DFT results

Within PBEsol, the band of the Si-O stretch of OH bonded to Si (one mode per cell) at the reacting site after the step O-H* + InMe3 → O-InMe2* + CH4 on Q³ α-cristobalite SiO2(101) surface (4.9 SiOH nm⁻²) (1.6 nm² cell) (remark: not checked against measurements; the product may have lower forms; rough, from few k-points) is found to have an infrared band strength per cell, summed over the two in-plane axes of 270 km/mol. Within PBEsol, the band of the umbrella of CH3 bonded to O (2 modes per cell) at the reacting site after the step Si-H* + SiPh(OMe)3 → Si-SiPh(OMe)2* + MeOH on dimerized Si(100) slab (2×1 reconstruction, one terminal H per dimer atom) (1.2 nm² cell) (remark: not checked against measurements; the product may have lower forms) is found to have a per-cell infrared absorption intensity for light polarized normal to the surface of 0.6 km/mol. The band of the bend of NH bonded to two Si (the 3rd highest in wavenumber of 3 such; one mode per cell) at the reacting site after the step N-H* + HfI4 → N-HfI3* + HI on NH2/NH-terminated β-Si3N4(0001) (6.0 NH2 nm⁻², 6.0 NH nm⁻²) (1.5 nm² cell) was studied in rev-vdW-DF2 (remark: not checked against measurements; the product may have lower forms), where its per-cell infrared absorption intensity for light polarized normal to the surface equals 5.3 km/mol. The band of the rock of CH2 bonded to two C (the higher in wavenumber of 2 such; one mode per cell) at the reacting site after the step Ru(chd)(CO)3 → Ru(chd)(CO)2* + CO (chd = 1,3-cyclohexadiene) on (0001)-oriented α-Al2O3 with a hydroxylated surface (15.3 bridging OH sites/nm²) (1.4 nm² cell) was studied in PBEsol (remark: not checked against measurements; the product may have lower forms), where its per-cell infrared absorption intensity for light polarized normal to the surface equals 0.2 km/mol.